[Boltzmann equation in PET-MAD (on a structure that the potential relaxed and DFT didn't)] trigonal Bi2Ga2Se5 (P-3m1), temperature: 300: mean lattice thermal conductivity at 300 K by the Boltzmann equation in a learned potential = 3.50 W/(m K), lattice thermal conductivity in its best direction at 300 K by the Boltzmann equation in a learned potential = 5.20 W/(m K), lattice thermal conductivity in its worst direction at 300 K by the Boltzmann equation in a learned potential = 0.30 W/(m K), ratio of the best direction's lattice thermal conductivity to the worst's at 300 K by the Boltzmann equation in a learned potential = 20.20, mean lattice thermal conductivity with one isotope of each element at 300 K by the Boltzmann equation in a learned potential = 3.60 W/(m K), mean width of the phonons, as a share of their frequency, at 300 K by the Boltzmann equation in a learned potential = 2.5 %
[r²SCAN] CaB2C4 (Amm2): density = 2.30 g/cm³, energy above competing phases = -13 meV/atom, cohesive energy = 6.74 eV/atom
[phonons alone in PBEsol, at 300 K] zirconium thallium carbide MAX phase: mean free path of electrons at 300 K = 15.9 nm
[r²SCAN+rVV10] orthorhombic Ac2SnTe4Se3 (Ama2), wavelength: 633, thickness: 10: least plasma energy over polarisations = 0.10 eV, ratio of the second-greatest to the greatest of the three principal plasma energies = 0.99, reflectance at 633 nm = 44 %, plasmonic quality −ε1/ε2 at 633 nm = 0.00, lightness L* = 66, redness a* = 7
[r²SCAN] orthorhombic NaLi2Sb (Pmm2): magnetic moment = 0.0 μB/atom
[r²SCAN] tetragonal silver monoxide (AgO) (P4_2/mmc): lowest plasma frequency of any direction = 2.90 eV, resistivity times mean free path = 17.8 10⁻¹⁶ Ω m², resistivity times mean free path, along the best axis = 12.6 10⁻¹⁶ Ω m², resistivity times mean free path, along the worst axis = 22.4 10⁻¹⁶ Ω m², root-mean-square Fermi velocity = 3.76 10⁵ m/s
[r²SCAN, of the electrons alone, at long wavelengths] tetragonal Cs3LaI4Br2 (P-4): refractive index = 1.769, birefringence = 0.026
[r²SCAN] KNaB2O4 (R3): electronic permittivity = 2.34, lowest optical vibration = 68 cm⁻¹, highest vibration at Γ, with the longitudinal shift = 1560 cm⁻¹, polar coupling factor 1/ε∞ − 1/ε0 = 0.281